Computed values

formula & space group & system & expt. & theory & remark & result \\
\hline
Mg2Ge4S3Se3 & Cm, no. 8 & - & - & HSE06 & - & calculated bandgap energy 1.2 eV \\
tungsten hafnium molybdenum oxide WHfMoO6 & P1, no. 1 & - & - & PBEsol & not the ground state & D_calc 5.569 g/cm3; mean nearest-neighbour (NN) spacing 1.848 angstrom; a 4.982 angstrom; Mo-site bond length averaged over the 4 nearest neighbours 1.832 angstrom \\
B2 VRu & Pm-3m & +2% biaxial strain in the (110) plane & unstrained VRu (CsCl type, Pm-3m): band gap 0 eV (a metal, no gap) & LDA & - & calculated bandgap energy 0.0 eV \\
ordered ZrS1.5Te0.5 & P3m1, no. 156 & lattice parameters set to Sn2S3Te values & - & r2SCAN+rVV10 & - & near-Fermi-level density of states (DOS, window half-width ≈ 0.2 eV) 0.215 states/eV per atom \\
Mo-Ni compound MoNi & Pmma, no. 51 & - & - & MVS & - & near-Fermi-level density of states (DOS, window half-width ≈ 0.2 eV) 0.870 states/eV per atom \\
Al6BAs7 & R3m, no. 160 & - & - & PBEsol & - & softest optical mode frequency at q = 0 (negative if unstable) 39.21 cm^-1; κ_ph(300 K) perpendicular to the c axis 20.70 W/mK \\
HfAu4Al3 & P4/mmm & - & - & PET-OMat-S (machine-learned potential) & - & mean atomic volume 17 Å³/atom \\
1T-vanadium(IV) telluride & P-3m1, no. 164 & [1-100], [11-20] shear strain component = +2.25% & - & rVV10 & without LO-TO splitting & ω_max(Γ) 248 cm^-1 \\
Hg3ZnTe4 & Amm2 & at 1 GPa & - & SOGGA11 & - & calculated direct gap E_g,dir 0.449 eV \\
Ta-Ni-Ga compound TaNiGa & F-43m, no. 216 & ε_biax = -1% in the (001) plane & - & B1WC & - & mean atomic volume 15 Å³/atom \\
HfZrRh2Sb2 & R3m & - & - & GW (G₀W₀@r2SCAN) & - & calculated direct gap E_g,dir 1.968 eV \\
titanium zirconium tantalum silicide TiZrTa2Si2 & I4mm, no. 107 & - & - & PET-OMAD-S (machine-learned potential) & - & bulk modulus K 154 GPa \\